Calculated properties

formula	space group	case	theory	remark	quadrupole coupling eQVzz/h of ⁹¹Zr [MHz]	net spin on the atom (in its Voronoi cell) [electrons]
monoclinic ZrO2	P21/c	interstitial N, charge 0, spin 1/2, about C1 symmetry, nucleus: Zr with 7 O at 2.08 to 2.32 Å and 1 N at 2.22 Å, 2.22 Å from the atom with the most spin	r2SCAN on HSE06 geometries	this charge is never the stable one	28.0	-0.011